First-principles data

gaseous FeI(CO)2⁻, triplet, anion of: dicarbonyliodoiron by ωB97X-D3(BJ) → interatomic distance d(Fe-I) 2.561 Å, distance from central Fe to ligand C 1.804 Å, θ_C-Fe-C 96 deg, carbon–iron–iodine angle 132 deg